{"formula": "indium phosphide (InP)", "sg": "#216", "case": "perfect dislocation with an angle of 60° between Burgers vector and line direction, Burgers vector 1/2⟨110⟩, line along ⟨110⟩, glide plane (111), core structure: glide set, with a 5/7 ring and a single period, dipole array with cores 20 Å apart", "xc": "HSE06 on r2SCAN geometries", "remark": "this method missed its lab check", "E_HOMO − E_VBM(bulk) over both dislocation cores, with bulk E_g = 1.36 eV [eV]": 0.24, "E_LUMO − E_VBM(bulk), lowest over both cores (bulk E_g = 1.36 eV) [eV]": 1.20}
{"formula": "gallium phosphide (GaP)", "sg": "#216", "case": "perfect dislocation of pure screw character, Burgers vector b = 1/2⟨110⟩, ξ = ⟨110⟩, lowest-energy core configuration among those tried, dipole supercell, d_core–core = 19 Å", "xc": "HSE06 on r2SCAN geometries", "remark": "this method missed its lab check", "highest occupied level relative to the bulk VBM (bulk band gap 2.23 eV) [eV]": 0.28, "E_LUMO − E_VBM(bulk) (bulk E_g = 2.23 eV) [eV]": 1.94}
{"formula": "Si", "sg": "#227", "case": "perfect dislocation with an angle of 60° between Burgers vector and line direction, Burgers vector 1/2⟨110⟩, line along ⟨110⟩, glide plane (111), core structure: glide set, with a 5/7 ring and its core atoms paired along the line, dipole array with cores 18 Å apart", "xc": "HSE06 on r2SCAN geometries", "remark": "this method missed its lab check", "highest occupied level relative to the bulk VBM (bulk band gap 1.15 eV) [eV]": 0.23, "E_LUMO − E_VBM(bulk) (bulk E_g = 1.15 eV) [eV]": 0.73}